DFT results

formula  space group  method  remark  result
VCsOBr4  No. 5  r2SCAN with spin–orbit coupling  -  valence spin splitting 3 meV; conduction spin splitting 0.00 meV
Sc4C2SbS  No. 187  r²SCAN  -  interband ε2 (3 eV) 7.9; interband ε2 (5 eV) 8.1
Pb2Rb2S3  No. 15  r2SCAN+rVV10 shifted to the HSE06 gap  -  calculated onset above band gap 0.46 eV; onset of direct absorption at 10 per μm 3.09 eV; direct absorption at 589 nm 0.00 per μm; efficiency of an ideal solar cell 0.5 μm thick by direct absorption 6.2 %
Zr4IrPt  P4/mcc  r²SCAN  -  reflectance (450 nm) 50 %; reflectance (550 nm) 56 %; reflectance (633 nm) 60 %; reflectance (650 nm) 61 %
Ti3Au2In  P4/mmm  r²SCAN  -  net magnetic moment 0.00 μB per atom
Cu2CdGeTe2Se2  Fmm2  r2SCAN+rVV10  -  reflectance (450 nm) 33 %; reflectance (550 nm) 28 %; reflectance (633 nm) 26 %; reflectance (650 nm) 27 %
Y2Cr3O12  P-1  r2SCAN shifted to the HSE06 gap  -  refractive index at 589 nm (at 42° from b) 2.30; refractive index at 589 nm (at 47° from a) 2.34; refractive index at 589 nm (at 43° from c) 2.35
CoLa2BaO5  No. 71  r2SCAN+U  -  electron density of states mass 0.94 m_e; effective density of conduction states at 300 K 2.3e+19 per cm³; distance to the next conduction band of its spin 0.74 eV; hole mass 5.2 m_e; hole density of states mass 8.1 m_e; effective density of valence states at 300 K 5.8e+20 per cm³
AlCr4Si  No. 123  r²SCAN  -  interband ε2 (3 eV) 23; interband ε2 (5 eV) 10
Zn3La2Ge  No. 25  r²SCAN  -  volume 23.4 Å³ per atom
Ni2InP  Pmmn  r²SCAN  metallic, and in good metals electrons carry most of the heat  electronic thermal conductivity by Wiedemann Franz at 300 K (PBEsol) 32 W/(m K); bulk over shear modulus 2.80; longitudinal sound speed 5.04 km/s; transverse sound speed 2.48 km/s; mean sound speed 2.78 km/s; Debye temperature 341 K; minimum lattice thermal conductivity 0.94 W/(m K)
Mg4Au2Ga5  P2/m  r²SCAN  -  elastic constant (C44) 31.8 GPa; elastic constant (C55) 31.5 GPa; elastic constant (C66) 28.4 GPa; elastic constant (C15) -9.8 GPa; elastic constant (C25) 1.0 GPa; elastic constant (C35) 5.0 GPa
Be8RuMo3  No. 156  r²SCAN  -  absorption of a small sphere in water (400 to 700 nm) 10 μm²/μm³; absorption of a small sphere in water (700 to 1350 nm) 3.9 μm²/μm³
MoRbCsSeS2  No. 12  r2SCAN+rVV10 shifted to the HSE06 gap  -  calculated onset above band gap 0.04 eV; onset of direct absorption at 10 per μm 1.43 eV; direct absorption at 589 nm 2.5 per μm; efficiency of an ideal solar cell 0.5 μm thick by direct absorption 28.8 %
PtLa2Se  No. 166  r2SCAN+rVV10  -  reflectance (450 nm) 25 %; reflectance (550 nm) 17 %; reflectance (633 nm) 22 %; reflectance (650 nm) 27 %
Ga2RhLa  No. 63  r²SCAN  -  field gradient Vzz (Ga) 6.12 ×10²¹ V/m²; field gradient's asymmetry (Ga) 0.10; quadrupole coupling size (Ga) 25.3 MHz; highest NQR line (Ga) 12.7 MHz
(H3O)SO3Cl  Pnma  r2SCAN+rVV10  -  electron density of states mass 1.6 m_e; effective density of conduction states at 300 K 5e+19 per cm³; distance to the next conduction band 0.07 eV; hole mass 5.7 m_e; hole density of states mass 5.8 m_e; effective density of valence states at 300 K 3.5e+20 per cm³
Al9Fe2La  No. 191  r²SCAN  -  largest spin moment within a sphere 0.85 μB
Pt4YSr  No. 216  r²SCAN  -  interband ε2 (0.5 eV) 37; interband ε2 (0.75 eV) 37; interband ε2 (1 eV) 43; interband ε2 (1.25 eV) 25; interband ε2 (1.5 eV) 26; interband ε2 (2 eV) 22
AuPt4Fe5  No. 123  r²SCAN  -  mean interband ε2 from 800 to 2500 nm 21
WVNb  No. 74  r²SCAN  -  calculated band gap with spin-orbit coupling 0.00 eV
Ba8Sb5I  No. 82  r2SCAN+rVV10  -  energy above hull 0.0 meV/atom; cohesive energy 3.83 eV/atom; density 5.29 g/cm³; formation energy with spin-orbit coupling -1.451 eV/atom
Pa3MnBa4O12  No. 229  r²SCAN  -  sizes of spin moments (with spin-orbit coupling, Mn) 4.27 μB; sizes of spin moments (with spin-orbit coupling, Pa) 0.24 μB; net spin moment (with spin-orbit coupling) 5.89 μB per formula unit
Zn6AgNiBa2  No. 225  r²SCAN  -  permittivity at 633 nm (ε1) 5.5; permittivity at 633 nm (ε2) 28